[PBEsol] MgHfN2 [R-3m, #166], (10-10) face, 3.7 Å film: surface formation energy = 2.22 J/m2
[rev-vdW-DF2] Mg2ScPd2 [P-3m1, #164], (11-20) face, 9.0 Å film (remark: doubtful: it includes the strain energy of another functional's geometry): surface formation energy = 1.19 J/m2
[HSE06] Ba4Au3 [R-3m, #166], (0001) face, 9.1 Å film (remark: doubtful: it includes the strain energy of another functional's geometry): surface formation energy = 0.29 J/m2
[HSEsol] Ca3Ag3AsSb2 [P-62m, #189], (10-10) face, 12.7 Å film (remark: doubtful: it includes the strain energy of another functional's geometry): surface formation energy = 0.90 J/m2
[PBEsol] MgNi4As2 [P4_2/mnm, #136], (001) face, 9.1 Å film: surface formation energy = 1.62 J/m2
[r2SCAN] RbTlCdSe2 [C2/m, #12], (010) face, 6.6 Å film (remark: doubtful: it includes the strain energy of another functional's geometry): surface formation energy = 0.31 J/m2
[HSE06] AuCuZn2 [Pmmn], (100) surface, 4.4 Å film (remark: doubtful: it includes the strain energy of another functional's geometry): surface formation energy = 0.84 J/m2
[r2SCAN+rVV10] β1-Ni3Si, (311) face, 4.2 Å film: surface formation energy = 2.68 J/m2
[LDA] UNi2Sn [Fm-3m], (110) surface, 6.8 Å film (remark: doubtful: it includes the strain energy of another functional's geometry): surface formation energy = 1.72 J/m2
[r2SCAN] Sc3NiC4 [Immm], (100) surface, 5.1 Å film: surface formation energy = 2.34 J/m2
[PET-OMat-S (machine-learned potential)] Ti4NiBi2 [I4/mcm, #140], (101) face, 10.8 Å film: surface formation energy = 1.42 J/m2
[PBEsol] Mg6Pd5Sn [Immm, #71], (010) face, 10.0 Å film: surface formation energy = 1.19 J/m2
[r2SCAN] Ta6Nb5 [C2/m], (100) surface, 17.6 Å film: surface formation energy = 2.66 J/m2
[PBEsol] ZrAlMoN3 [I4mm, #107], (110) face, 4.3 Å film: surface formation energy = 1.38 J/m2
[LDA] CoSe2 [Fd-3m, #227], (001) face, 9.6 Å film (remark: doubtful: it includes the strain energy of another functional's geometry): surface formation energy = 0.59 J/m2
[MACE-MPA-0 (machine-learned potential)] ZnTa2O6 [Imm2, #44], (100) face, 11.3 Å film: surface formation energy = 0.80 J/m2